DFT results

An As dopant on a Hf site in monoclinic hafnium dioxide (net spin 0 μB at charge +1 and 1 μB at charge 0) was studied in r2SCAN meta-GGA (remark: one charge is never the lowest (negative U)), where its mass-weighted atomic displacement between the relaxed +1 and 0 charge states equals 4.61 amu^½ Å and its largest atomic displacement between the +1 and 0 charge states equals 0.46 Å.